Computed values

r²SCAN+D3(BJ) gives BaOCl [C2/m] a cell volume per atom of 23.7 Å3/atom.

BEEF-vdW gives AlB2N3 [Imm2] (at 6 GPa) a cell volume per atom of 7.2 Å3/atom.

vdW-DF-C09 gives Cd5ZnSe2Te4 [P3m1] a cell volume per atom of 30.9 Å3/atom.

DFT-PBEsol predicts that VTa3Nb2C3 [P3m1] has a cell volume per atom of 13.2 Å3/atom.

DFT-PBEsol gives Ga2SbTe2Se2 [Cm] a cell volume per atom of 27.6 Å3/atom.

DFT-r2SCAN gives ScAl5N6 [P-4m2] (+0.8% biaxial strain in the (110) plane) a cell volume per atom of 11.1 Å3/atom.

DFT-HSE06 predicts that Ba3Au2Zn2As4 [P-3m1] has a cell volume per atom of 26.2 Å3/atom.

DFT-r2SCAN gives RuGe [R-3m] a cell volume per atom of 16.0 Å3/atom.

DFT-PBEsol predicts that MgYSc2O [P4/mmm] has a cell volume per atom of 19.0 Å3/atom.

r²SCAN+rVV10 gives VPtS3Te [P3m1] a cell volume per atom of 21.0 Å3/atom.

PET-OMAD-S (machine-learned potential) predicts that ZnAlPSe [R3m] (+0.8% biaxial strain in the (0001) plane) has a cell volume per atom of 21.5 Å3/atom.

SCAN+rVV10 predicts that In5GaP6 [P-4m2] (remark: doubtful: the cell isn't fully relaxed) has a cell volume per atom of 24.4 Å3/atom.